{"formula": "bilayer of α-In2Se3-type Al2Te3 (fourfold side up) on α-In2Se3-type Al2Te3 (fourfold side down) in AbBcA AbCcA stacking", "case": "stacking listed bottom to top, anions in uppercase", "xc": "optB86b-vdW", "remark": "not checked against measurements; sensitive to the choice of valence shells", "energy of this stacking minus that of AbBcA BcAaB stacking [meV per unit cell]": 105.24, "van der Waals gap (distance between facing atomic planes) [Å]": 4.155}